Experimentally, Ge3N4 (phase not stated) has a formation enthalpy of -65.3 kJ/mol (298 K). When β-Ge3N4 (P63/m) is calculated with TPSS (remark: doubtful: it includes the strain energy of another functional's geometry), the formation energy is 0.03 eV/atom.
We ran PBE on BiNa₂SbO₄ (#5) and found that its formation energy is -1.45 eV/atom.
We ran SevenNet-l3i5+D3(BJ) (machine-learned potential) on B20 CoGe (P213) and found that its formation energy is -0.33 eV/atom.
We ran AM05 on TiGe₃N₄O₂ (#1) (remark: doubtful: it includes the strain energy of another functional's geometry) and found that its formation energy is -0.95 eV/atom.